DFT results

Formula; Symmetry; Case; Theory; Remark; Result
CsRbH2S2; Pm; -; DFT-PBEsol; -; energy of formation -0.80 eV per atom
W5Mo; P-3m1; same cell size and shape as Ta5Mo; DFT (r2SCAN); -; resistivity at 300 K 8.7 μΩ cm
zinc-blende Sn0.5Ge0.5; -; under biaxial strain of -2.25% in the (110) plane, other dimensions fixed; PET-MAD-S 1.6 (machine-learned potential); -; "energy relative to the unstrained cell 11.07 meV/atom; mean in-plane stress, positive in tension -2.829 GPa"
LaScO3; P-6m2; -; DFT (r2SCAN); -; "lowest optical phonon at the zone centre (negative if imaginary) 104.5 cm⁻¹; mean lattice thermal conductivity at 300 K 10.31 W/(m K); lattice thermal conductivity across the c axis at 300 K 9.187 W/(m K); lattice thermal conductivity along the c axis at 300 K 12.57 W/(m K); mean lattice thermal conductivity at 300 K with a single isotope of each element 10.32 W/(m K)"
LaAuTe; P4/nmm; -; PET-OMat-S (machine-learned potential); without LO-TO splitting; top optical phonon 124 cm⁻¹
1T-ZrTe2; -; -; DFT (LDA); -; "density of states within about 0.2 eV of the Fermi level 0.321 states/eV per atom; mean Fermi velocity 4.416 10⁵ m/s"
CdSe; P3121; -; DFT-PBEsol; doubtful: the cell may not be fully relaxed; density of states within about 0.2 eV of the Fermi level 0.011 states/eV per atom
Ba2AlAu; P3m1; -; DFT (r2SCAN); -; volume 41.5 Å³ per atom
Mo2RuAl3; P63/mmc; same cell size and shape as Nb2RuAl3; revTPSS; -; density of states within about 0.4 eV of the Fermi level 0.571 states/eV per atom
GdGa3O6; R3; -; PBEsol+SOC; -; "largest spin moment on one atom 6.737 μB; largest orbital moment on one atom, in size 0.018 μB"
HfZrCO; P4/mmm; -; optB88-vdW; doubtful: it includes the strain energy of another functional's geometry; energy of formation -1.89 eV per atom
Cd3HgSeTe3; R3m; -; DFT (LDA); -; energy of formation -0.32 eV per atom
CuSnBi; F-43m; under an applied pressure of 3 GPa; PBEsol+D3(BJ); -; lowest optical phonon at the zone centre (negative if imaginary) 108.7 cm⁻¹
GaAlB2N4; R3m; -; DFT-PBEsol; -; "lowest optical phonon at the zone centre (negative if imaginary) 120.7 cm⁻¹; mean electronic relative permittivity 5.123; mean lattice thermal conductivity at 300 K 29.29 W/(m K); lattice thermal conductivity across the c axis at 300 K 34.60 W/(m K); mean lattice thermal conductivity at 300 K with a single isotope of each element 30.26 W/(m K); long-wavelength refractive index (mean over directions) 2.264"
MoTa3Nb2C3; P3m1; -; DFT-PBEsol; -; bulk modulus 260 GPa
PdAg3; P63/mmc; -; DFT (r2SCAN); -; energy of formation -0.07 eV per atom